First-principles data

formula, space group, system, method, result, experimental value
tetragonal Fr2RbH3, #139, "biaxial ε∥ = -2%, (100) plane", r2SCAN, lowest optical phonon at the zone centre (negative if imaginary) 21.66 cm⁻¹; mean electronic relative permittivity 3.078; long-wavelength refractive index (mean over directions) 1.754, -
orthorhombic SrPb4Se2S3, #71, -, PBEsol, lowest optical phonon at the zone centre (negative if imaginary) 31.99 cm⁻¹, -
monoclinic Zr2FeGe, #11, -, r2SCAN, lowest optical phonon at the zone centre (negative if imaginary) 102.3 cm⁻¹, -
Sr2Zn2GeSn, P-6m2, -, PBEsol, lowest optical phonon at the zone centre (negative if imaginary) 51.94 cm⁻¹, -
rhombohedral Ag2Si, #166, -, HSE06, lowest optical phonon at the zone centre (negative if imaginary) 44.54 cm⁻¹, -
orthorhombic CoCuAl2, #44, -, r2SCAN, lowest optical phonon at the zone centre (negative if imaginary) 153.9 cm⁻¹, -
monoclinic Mg2SnPbS2Se2, #8, "+2% strain along the [001] axis, no transverse cell relaxation", PBEsol, lowest optical phonon at the zone centre (negative if imaginary) 53.80 cm⁻¹, -
monoclinic Y2La2ON3, #6, -, SevenNet-l3i5 (machine-learned potential), lowest optical phonon at the zone centre (negative if imaginary) 77.69 cm⁻¹, -
CsCN, Pmmn, -, r2SCAN, lowest optical phonon at the zone centre (negative if imaginary) 26.11 cm⁻¹; mean electronic relative permittivity 2.073; long-wavelength refractive index (mean over directions) 1.440, -
cubic perovskite strontium metasilicate, -, pressurized to 5 GPa, r2SCAN, lowest optical phonon at the zone centre (negative if imaginary) 265.4 cm⁻¹; mean electronic relative permittivity 3.655; long-wavelength refractive index (mean over directions) 1.912; birefringence (extraordinary less ordinary index) 0.000, "SrSiO3 (monoclinic) at ambient pressure: refractive index 1.599 (at 589 nm, smaller of two listed indices)"
Rb3TaSeTe3, R3m, on the lattice of K3TaSeTe3, PBEsol, lowest optical phonon at the zone centre (negative if imaginary) 36.94 cm⁻¹; mean electronic relative permittivity 5.430; long-wavelength refractive index (mean over directions) 2.330, -
orthorhombic ordered Cs0.5Rb1.5CuO2, #38, -, r2SCAN, lowest optical phonon at the zone centre (negative if imaginary) 38.19 cm⁻¹, -